Calculated properties

HSE03 run on Al₃PAs₂ in No. 156, (11-20) surface plane, 5.9 Å film finished: electron affinity (EA) = 5.03 eV
PBEsol run on w-BN, (10-10) surface plane, 8.8 Å film finished: electron affinity (EA) = 2.71 eV [lab value: BN (cubic, F-43m): electron affinity -0.3 eV]
PBE run on In₂MoO₆ in No. 136, (001) surface plane, 14.4 Å film finished: electron affinity (EA) = 3.58 eV
PBE run on SrIn₂P₂ in No. 194, (11-20) surface plane, 8.2 Å film finished: electron affinity (EA) = 2.94 eV
LAK run on BiSb in R3m, (11-20) surface, 11.2 Å film finished: electron affinity (EA) = 4.15 eV
PBE run on ordered Sc₀.₅Al₀.₅N in No. 166, (11-20) surface plane, 9.2 Å film finished: electron affinity (EA) = 2.81 eV
r²SCAN run on Li₂BiNbO₆ in No. 148, (11-20) surface plane, 10.5 Å film finished: electron affinity (EA) = 6.01 eV
HSE06@PBE run on ordered K₀.₅Na₀.₅H, (110)-oriented slab, about 10 Å thick ({100} on the underlying cubic axes), with Rb for the outermost K finished: electron affinity (EA) = 0.60 eV
HSE06 run on GaAlNP in P3m1, (11-20) surface, 5.2 Å film finished: electron affinity (EA) = 3.72 eV
LDA run on InAlAsSb in No. 156, (11-20) surface plane, 8.6 Å film finished: electron affinity (EA) = 3.99 eV
HSE06 run on ordered Mg₀.₅Zn₀.₅O, (001)-oriented slab, about 11 Å thick finished: electron affinity (EA) = 2.52 eV
PBEsol run on α-PbO2-type SnO₂ in No. 60, (100) surface plane, 9.5 Å film finished: electron affinity (EA) = 6.80 eV [lab value: SnO2 (P42/mnm): electron affinity 4.3 eV]